DFT results

CsRbPdC2 (P3m1, trigonal) by LDA -> hole effective mass mh* harmonically averaged over directions 0.563 m_0
Zr4TlCdC2 (P-6m2, hexagonal) by rSCAN -> calculated band-gap energy 0.00 eV
Ca2USb2O10 (C2/m, monoclinic) by PBEsol (remark: doubtful) -> CBM effective mass 6.49 m_0
Ti2Ni2In (P4/mbm, tetragonal) by LDA -> electronic density of states near the Fermi level (within about 0.2 eV) 0.658 states/eV per atom
Fe2Au6Ag (C2/m) by MACE-MPA-0 (machine-learned potential) -> volume 16.8 Å3/atom
PtSn2Ta2S10 (P-3m1, trigonal), with the lattice vectors of PtSn2V2S10 by LDA -> electronic density of states near the Fermi level (within about 0.4 eV) 0.248 states/eV per atom
NaHCl2 (Pnnm, orthorhombic), ε_[010] = +4.5%, uniaxial by LDA -> CBM effective mass 0.42 m_0
Cr6SnPb (Pm-3, cubic), with the lattice vectors of Mo6SnPb by v2-sregTM -> calculated band-gap energy 0.00 eV
ScV2 (P6/mmm, hexagonal) by r2SCAN -> second-order elastic constant C13 73.73 GPa, second-order elastic constant C33 200.8 GPa, second-order elastic constant C44 44.19 GPa, Poisson's ratio (Hill) 0.320, longitudinal sound speed in the polycrystalline material 6.201 km/s, transverse sound velocity vt of the polycrystalline aggregate 3.192 km/s
CaAl2Sb (P4/mmm) by PBEsol -> formation enthalpy -0.27 eV per atom
Hf2Co3Si (P6_3/mmc, hexagonal) by HSE06 -> second-order elastic constant C33 397.5 GPa, second-order elastic constant C44 51.17 GPa, Poisson's ratio (Hill) 0.301, longitudinal sound speed in the polycrystalline material 5.324 km/s, transverse sound velocity vt of the polycrystalline aggregate 2.841 km/s, Debye characteristic temperature from elastic data 398.5 K
BaLaMn2S5 (P4/mmm, tetragonal), (001)-plane biaxial strain: +0.75% by r2SCAN -> electronic density of states near the Fermi level (within about 0.2 eV) 0.149 states/eV per atom, spin polarization ratio near the Fermi energy 88.46 %, maximum local spin moment 3.957 μB
ZrNH (P4_222, tetragonal) by r2SCAN -> energy difference ΔE with respect to the F-43m ordered configuration 244.4 meV atom⁻¹
CdGeP2 chalcopyrite by r2SCAN -> median optical transition energy E_med 4.071 eV
Ba2Si3O8 (P2_1, monoclinic), +1.5% biaxial strain in (001), no Poisson relaxation by r²SCAN+D3(BJ)-ATM -> lowest optical phonon frequency at Γ (imaginary shown as negative) 45.50 cm⁻¹
Sc2S2Se (Immm, orthorhombic), [001]–[100] shear strain: +4.5% by GLLB-SC -> hole effective mass mh* harmonically averaged over directions 0.411 m_0
Nb6AlPb (Pm-3, cubic) by HSE06 -> calculated band-gap energy 0.00 eV
Pb2LaTaO6 (C2/m, monoclinic) by PBEsol -> CBM effective mass 0.36 m_0
Fe2CoPd3 (P2/m, monoclinic) by HSE06 -> total magnetic moment per atom 1.66 μB per atom
Cr2Ga2SeS5 (Cm, monoclinic), AFM, alternating (001) planes by HSE06 -> total magnetic moment per atom 0.00 μB per atom
WMoS3Se, sheet, -1% uniaxial strain in its plane, at right angles to a shortest lattice vector by GFN1-xTB (tight binding) -> lowest optical phonon frequency at Γ (imaginary shown as negative) 105.0 cm⁻¹
NbVS2Se2 (P-3m1, trigonal) by r²SCAN+rVV10 -> total magnetic moment per atom 0.19 μB per atom
L10 AuCu (P4/mmm, tetragonal), (100)-plane biaxial strain: -3% by LDA -> calculated band-gap energy 0.00 eV
rock-salt PuSb by MACE-MPA-0 (machine-learned potential) -> longitudinal sound speed in the polycrystalline material 2.857 km/s, transverse sound velocity vt of the polycrystalline aggregate 1.572 km/s, Debye characteristic temperature from elastic data 166.0 K